First-principles data

* rhombohedral AuBiS₂ (No. 166): DFT-PBEsol formation energy from the elements -0.10 eV per atom
* monoclinic Ga₂S₃TeTl₂ (No. 6): DFT-HSE06 (remark: doubtful: it includes the strain energy of another functional's geometry) formation energy from the elements -0.32 eV per atom
* tetragonal Al₅Sr₂Zn₃ (No. 115): DFT-HSE06 (remark: doubtful: it includes the strain energy of another functional's geometry) formation energy from the elements -0.26 eV per atom
* In2Sc3AlN6 (Pm): LAK formation energy from the elements -1.17 eV per atom